First-principles data

C13H11Br2N2Sb in Cm, at 8 GPa; PBEsol; lowest Γ-point phonon frequency excluding acoustic modes (imaginary reported as negative) 76.36 cm^-1; relative permittivity ε_r (electronic contribution, averaged over directions) 5.245; directionally averaged long-wavelength refractive index 2.290
SnAs₄Se₇ in No. 164; LDA; V/N 22.0 Å³ per atom
orpiment (As₂S₃); HSE06+D3(BJ); computed energy band gap 2.76 eV; vs experimental value: band gap = 2.5 eV (monoclinic)
CSe₂ in No. 60; rev-vdW-DF2 (remark: doubtful); electron band mass 1.04 m_e
GaFeMo in No. 107; HSEsol (remark: doubtful); compression modulus 249 GPa
GaNiZr in No. 194; PBEsol; heat of formation -0.61 eV/atom
Co₃Al in No. 166; EAM (force field); V/N 12.3 Å³ per atom
C₆H₆ClN in No. 11; HSE06+D3(BJ); computed energy band gap 4.89 eV
Al₂Nb₃ in No. 127, external pressure of 20 GPa; WC; average DOS within approximately ±0.2 eV of the Fermi level 0.370 states/eV per atom
Zr₂HfCu₂S₈ in No. 12; PET-OMat-S (machine-learned potential); compression modulus 60 GPa
GaAg₂Au₂ in No. 63; r2SCAN; heat of formation -0.07 eV/atom
LaPo in No. 225; TM; V/N 35.5 Å³ per atom
CoGe in No. 216; HSE06 (remark: doubtful: it includes the strain energy of another functional's geometry); heat of formation 0.89 eV/atom
C14H24N2NiO15P4 in C2/c, at 0.5 GPa; rVV10 (remark: without LO-TO splitting); ω_max(Γ) 3283 cm^-1
SnGeSe₄ in No. 112; HSE06; computed minimum direct band gap 1.426 eV; median optical transition energy 5.522 eV
WMo5Al2 in P-4m2; HSEsol; computed energy band gap 0.00 eV